ZrN (Fm-3m), W on Zr's site at the coherent twin boundary through the cations on (111); RPBE on r2SCAN geometries (remark: not checked against measurements; the reference site may not be converged); E$_{seg}$ at the site nearest the fault plane, negative for binding: -0.027 eV; E$_{seg}$ at the near-fault site favoured by r2SCAN but not by this method, negative for binding: -0.009 eV
BP (F-43m), Y on B's site at the coherent twin boundary on (111), a rotation twin, charge 0; HSE06 on r2SCAN geometries (VASP) (remark: not checked against measurements; a lower structure may be missing); E$_{seg}$ at the site nearest the fault plane, negative for binding: 0.068 eV; E$_{seg}$ at the most stable site near the fault, negative for binding: -0.321 eV